First-principles data

## zircon-type ZrSiO4, Sc-on-Si substitution (Sc_Si)
DFT (r2SCAN) results
remark: this charge state isn't settled
nearest-neighbour distance dNN of Sc (neighbour: O), charge +3: 1.89 Å
magnitude of the Sc displacement from its lattice site for defect charge +3: 1.70 Å
nearest-neighbour distance dNN of Sc (neighbour: O), charge +2: 1.90 Å
magnitude of the Sc displacement from its lattice site for defect charge +2: 1.39 Å
nearest-neighbour distance dNN of Sc (neighbour: O), charge -1: 1.89 Å
magnitude of the Sc displacement from its lattice site for defect charge -1: 0.00 Å